Calculated properties

P42/nmc HfO2 containing 12.5 cation% Al, 6.25 cation% Ti and compensating vacancies on 3.12% of O sites, 0 GPa, Hf26Al4Ti2O62 quasirandom supercell, single configuration
functional: HSE06 hybrid DFT
remark: not checked against measurements; the tetragonal cell is distorted, and is tetragonal only on average
direction-averaged optical permittivity: 4.28

oxygen–nitrogen-vacancy complex in the vicinity of the Si(001)–Si3N4 interface, 0.1 Å on the silicon side of interface no. 1
functional: HSE06 hybrid DFT
remark: one site in one model
M_tot (spin) for charge state 0: 1 Bohr magnetons
shortest bond length of the O atom, to Si, charge state 0: 1.653 Å
IAO partial charge on O (charge state 0): -0.90 e
maximum Hirshfeld spin moment on a single atom (Si), charge state 0: 0.49 Bohr magnetons

amorphous InGaZnO4 of low density (4.75 g/cm³), O atom (bonded to 2 In and 2 Zn; 3.79 Å from the defect) at an O vacancy holding two H (charge +2; as one H on metal and a hydroxyl; the missing O was bonded to 2 In, 1 Ga and 1 Zn; nearest metals Zn at 2.0 Å, Ga at 2.1 Å, In at 2.6 Å, In at 2.7 Å and Ga at 3.3 Å)
functional: LAK on r2SCAN geometries
remark: such values missed their lab check; a learned potential made the glass
¹⁷O NMR quadrupolar coupling parameter C_Q: 2.41 MHz

Ta in Im-3m, step along [1-11] on the (110) surface, unreconstructed, one layer high, from the vicinal (6 5 -1) surface with terraces 14.7 Å wide
functional: LDA on rescaled PBEsol geometries
remark: such dipoles came out smaller than the few measured ones
step-edge dipole p_step per unit cell along the step (positive if the work function drops): 0.316 D

4H-SiC in P63mc, Sb on Si's site, 4H polytype, hexagonal (h) Si site, charge +1, no free-carrier scattering, 1e20 defects/cm³, averaged over directions
functional: HSE06 (partly with r2SCAN force constants) + T-matrix and Boltzmann transport
remark: the same calculation in r2SCAN missed its lab check on dopants that give free carriers; the defect's scattering is probably a little low; from a small supercell, whose images affect the defect strongly
lattice thermal conductivity at 300 K with a boundary scattering length of 20 nm: 26.3 W/(m K)
lattice thermal conductivity at 300 K with a boundary scattering length of 100 nm: 55.8 W/(m K)
lattice thermal conductivity at 300 K with a boundary scattering length of 1000 nm: 90.5 W/(m K)

SiMe3(NMe2) adsorbed on amorphous HfO2 with 6.7 F per nm², undissociated, 0.84 molecules/nm²
functional: RPA+rSE@PBEsol//r2SCAN+rVV10
remark: not checked against measurements; one small patch, and a learned potential made the glass; the surface is metastable, as it has a lower form
Ead (negative values indicate attraction to the surface): -1.58 eV

(0001) surface of β-Si3N4 bearing 6.0 NH2 and 6.0 NH per square nanometer, band of the Si-N stretch of NH2 bonded to Si (mixed with the motion of the slab's own bonds; one mode per cell) at the reacting site after the step N-H* + Hf(NMe2)4 → N-Hf(NMe2)3* + HNMe2, simulation cell of 1.5 nm²
functional: r2SCAN+rVV10
remark: such values missed their lab check in r2SCAN+rVV10; the product may have lower forms
ω_harm: 861 cm-1
harmonic frequency of the deuterated isotopologue (D replacing H): 824 cm-1

gas-phase reaction AlH2(NHMe) → AlH + MeNH2
functional: transition-state theory on CCSD(T)//PBE0-D3(BJ)
remark: not checked against measurements
log10 k∞ (s⁻¹) at 200 °C: -17.5
log10 k∞ (s⁻¹) at 300 °C: -12.1
log10 k∞ (s⁻¹) at 400 °C: -8.2

fcc Rh Σ9 (5 5 11)/(1 1 13) [1-10] asymmetric tilt GB
functional: GGA-PBEsol
remark: not checked against measurements; may depend on the cell's size
W_sep: 4.57 J m-2

the aqueous equilibrium [RuF2(H2O)4]⁺ + F⁻ ⇌ [RuF3(H2O)3] + H2O
functional: ωB97M-V/SMD//B3LYP-D4 with no outer waters
remark: this method missed its lab check; the method's mean absolute error on like measurements is 8.1 log units
base-10 logarithm of the binding constant K at 25 °C: 14.6
standard Gibbs free energy of reaction at 25 °C: -83.5 kJ mol⁻¹

sinoite (Si2N2O), nitrogen–silicon divacancy (VN–VSi), charge 0, spin 1/2, about C1 symmetry, nucleus: N with 2 Si at 1.71 to 1.72 Å, with the most spin
functional: HSE06 hybrid DFT
¹⁴N Fermi contact hyperfine constant: 24.7 MHz
¹⁴N anisotropic hyperfine constant b (A∥ = a + 2b): 39.3 MHz
¹⁴N nuclear quadrupole coupling constant: 5.43 MHz
quadrupole asymmetry parameter: 0.39
local spin population from Voronoi analysis: 0.857 electrons
atomic s spin population ρs (PAW sphere): 0.019 electrons

the reaction cyclo[C(C)CCHCHCHCH]* → cyclo[C(C)CCCHCHCH]* + H* on Ru(10-15)
functional: rev-vdW-DF2
remark: not checked against measurements
ΔrE for separately adsorbed species: 0.36 eV

S substituting for Ni at the coincidence interface of Si-terminated NiSi2(111) with Ti-terminated TiN(111), one impurity atom per 0.88 nm², near-coincidence match of 7:12 surface cells, in-plane rotation 10.9°, misfit accommodated by straining TiN -2.8% and -2.8%
functional: r2SCAN meta-GGA
remark: this method missed its lab check; an idealized interface, with no sites tried inside the TiN; the conductor would break within itself first
Rice-Wang change in cleavage work per impurity atom (negative when embrittling), impurity left on the NiSi2 side of the cleaved interface: -1.04 eV
W_sep(segregated) − W_sep(clean) per unit area, solute on the NiSi2 fracture surface: -0.19 J m-2

MoPt2 in Immm, r2SCAN structure, axes a < b < c
functional: HSE06 hybrid DFT
remark: the lattice has imaginary phonons at 295 K in one or more functionals
specific Sharvin conductance, (001) plane: 0.570 ×10¹⁵ S/m²
specific Sharvin conductance, (100) plane: 1.20 ×10¹⁵ S/m²
specific Sharvin conductance, (010) plane: 0.760 ×10¹⁵ S/m²
specific Sharvin conductance, (110) plane: 1.07 ×10¹⁵ S/m²
specific Sharvin conductance, (101) plane: 1.16 ×10¹⁵ S/m²
specific Sharvin conductance, (011) plane: 0.722 ×10¹⁵ S/m²

bare Pt(111), one impact of a neutral 4 eV Xe atom, incident at 45° from the normal, on a line that passes 1.31 Å from Pt at the top and 1.61 Å from Pt at the top, slab at 0 K, depths below the host's highest atom, negative above it
functional: r2SCAN molecular dynamics
remark: one trajectory, not a mean
E_kin of the slab at 161 fs: 0.45 eV
E_kin of the slab at 173 fs: 0.53 eV
E_kin of the slab at 245 fs: 0.42 eV
E_kin of the slab at 305 fs: 0.43 eV
E_kin of the slab at 335 fs: 0.63 eV
E_kin of the slab at 407 fs: 0.69 eV

reaction Co(Cp)* → Co(cyclo[CCHCHCHCH])* + H* on Si-terminated CoSi2(111) precovered with 2.0 Co(Cp) per nm², A = 1.49 nm²
functional: optB88-vdW//rev-vdW-DF2
remark: this method puts whole depositions too far uphill
ΔrE for separately adsorbed species: 0.46 eV

gas-phase dissociative electron attachment e⁻ + n-C3F7OCF=CF2 → CF3CF2CFOCFCF2⁻ + F, parent molecule: perfluoro(propyl vinyl ether)
functional: B2GP-PLYP-D3(BJ)//ωB97X-D3(BJ)
remark: not checked against measurements
thermochemical threshold Eth(0 K): 2.70 eV

the gas-phase protolysis Pt(acac)2 + CH3OH → Pt(CH3O)(acac) + Hacac, Hacac: acetylacetone (enol), acac: acetylacetonate
functional: collision-limit rate theory on PW6B95-D3(BJ)//ωB97X-D3(BJ)
remark: the same calculation in ωB97M-V missed its lab check on rates; no saddle was found, and the real rate may be far lower
base-10 logarithm of an upper limit to the limiting high-pressure rate constant k∞ in cm³ molecule⁻¹ s⁻¹ at 100 °C: -34.2
base-10 logarithm of an upper limit to the limiting high-pressure rate constant k∞ in cm³ molecule⁻¹ s⁻¹ at 200 °C: -28.3
base-10 logarithm of an upper limit to the limiting high-pressure rate constant k∞ in cm³ molecule⁻¹ s⁻¹ at 300 °C: -24.5
base-10 logarithm of an upper limit to the limiting high-pressure rate constant k∞ in cm³ molecule⁻¹ s⁻¹ at 400 °C: -21.8

c-Ge (Fd-3m) containing 1.4×10²¹ P atoms per cm³ on lattice sites (3.12 at.%), periodic dopants in charge state q = 0, undoped lattice parameters from r2SCAN, w/o SOC, CB edge taken as Ec(L)
functional: HSE06 on r2SCAN geometries
remark: this method missed its lab check; the Fermi level is uncertain; the sampled k-points may miss some valleys
Fermi level position with respect to the valence band edge (EF − Ev): 1.203 eV
increase in the optical absorption threshold energy: 0.547 eV

a rearranged form of amorphous Al2O3 with OH, after adsorbing 5.4 HF per nm², 1.11 nm² cell
functional: r2SCAN+rVV10
remark: a rebuilt layer, which a real surface needn't reach; from a provisional projection; one patch of a glass that a learned potential made
mean ICOHP in the starting surface of the oxygen–aluminum back bonds that remain intact, surface O subsequently bonded to 1 added H: -5.77 eV
post-modification mean ICOHP of surviving back bonds to Al at surface O bonded to 1 added H: -4.44 eV

clean adatom-covered Si(111)-(2×2) surface, reaction SiH3CH3(g) → SiH2CH3* + H* (dissociative adsorption; SiH2CH3 goes to the Si rest atom and H to the Si adatom) at an adatom and the nearest rest atom (bare Si and bare Si), surface supercell of 1.54 nm²
functional: transition-state theory on RPBE//r2SCAN+rVV10
remark: r2SCAN+rVV10 missed its lab check on barriers
log10 r (r in s⁻¹ per free site), from the gas phase at 1 Torr and 400 °C: -4.6
log10 r (r in s⁻¹ per free site), from the gas phase at 1 Torr and 600 °C: -2.9
log10 r (r in s⁻¹ per free site), from the gas phase at 1 Torr and 800 °C: -1.9
log10 r (r in s⁻¹ per free site), from the gas phase at 1 Torr and 1000 °C: -1.1

SiO2 on a Si(110) substrate, Si dangling bond (backed by three Si, a centre of the Pb family) near the interface, 0.7 Å into the Si from interface 2, total charge 0, reaction: Si• + H2 → Si-H + H
functional: r2SCAN+rVV10 + transition-state theory with a kT/h prefactor
remark: one path at one site in one model; the released atom ends up bonded, not free; the same calculation in HSE06 missed its lab check
common logarithm of the forward rate coefficient in s⁻¹, with zero-point correction, at 125 °C: 2.1
common logarithm of the forward rate coefficient in s⁻¹, with zero-point correction, at 400 °C: 6.7
log10 of the reverse-reaction rate per second with zero-point vibrational energy correction, 125 °C: 6.5
log10 of the reverse-reaction rate per second with zero-point vibrational energy correction, 400 °C: 9.4

free-standing ZrO2 slab (parent phase: non-polar orthorhombic Pbcn, orientation: (001), cation layers: 5), indices defined for lattice constants 5.0, 5.6, 5.2 Å, nothing adsorbed
functional: r2SCAN+rVV10
remark: not checked against measurements; the Pbcn crystal isn't quite a minimum
average bond length in cation layer 1 from the surface with the higher vacuum level: 2.082 Å
average bond length in cation layer 2 from the surface with the higher vacuum level: 2.132 Å
average bond length in cation layer 3 from the surface with the higher vacuum level: 2.129 Å
average bond length in cation layer 4 from the surface with the higher vacuum level: 2.099 Å
average bond length in cation layer 5 from the surface with the higher vacuum level: 2.032 Å

freestanding (001)-oriented tetragonal Hf0.5Zr0.5O2 (P42/nmc) thin film with a thickness of 6 cation layers, indexed using lattice parameters 3.6, 3.6 and 5.2 Å, alternating planes of hafnium and zirconium, uptake of 4 H2O per 26 Å² cell on each face
functional: HSE06 on r2SCAN+rVV10 geometries
remark: not checked against measurements
energy of the parent bulk crystal relative to the bulk monoclinic (P21/c) phase: 124.3 meV per cation